With r2SCAN, we obtain for HfMoTc₂ [Fm3̄m, No. 225] an intermediate-to-maximum principal plasma frequency ratio of 1, a flat-surface solar absorptance of 36 %, a light transmittance τ_v of a layer of thickness 200 nm under daylight illumination of 0.00 %, a LSPR quality factor −ε′/ε″ (λ = 555 nm) of 0.05, a power reflection coefficient at 555 nm of 67 % and a difference in reflectivity between polarization directions at a wavelength of 555 nm of 0 points.
Calculations on BGe₃V₅ [P6₃/mcm, No. 193] with r2SCAN yield a V/N of 12.7 Å³ per atom.
With Boltzmann equation in PET-MAD, on a structure that the potential relaxed and DFT didn't, we obtain for Zn3InGaO6 [R3m] (temperature: 300) an average lattice thermal conductivity at 300 K from the Boltzmann transport equation with a machine-learned potential of 23.20 W/m·K, a BTE-calculated κ_latt in the direction of easiest heat flow at 300 K (ML interatomic potential) of 27.84 W/m·K, a lattice thermal conductivity along the least conductive direction at 300 K (BTE, machine-learned potential) of 13.91 W/m·K, a κ_L,max/κ_L,min at 300 K (MLIP, BTE) of 2.00, an average isotopically pure lattice thermal conductivity at 300 K (BTE, machine-learning potential) of 24.36 W/m·K and a mean relative phonon linewidth at 300 K (BTE, machine-learning potential) of 1.19 %.
With r2SCAN, we obtain for BHf₄N₂ [C2/m, No. 12] a formation energy of -1.33 eV atom⁻¹.